- zinc-blende GaAs in F-43m, Sn on As's site, charge 0, spin 1/2, about C1 symmetry, nucleus: As with 4 Ga at 2.45 to 2.47 Å, 4.05 Å from the atom with the most spin: DD-PBE0 on HSE06 geometries (remark: probably depends on the cell's size; sensitive to the k-mesh) eQV_zz/h at the ⁷⁵As nucleus 14.8 MHz, Voronoi spin population of the atom 0.048 electrons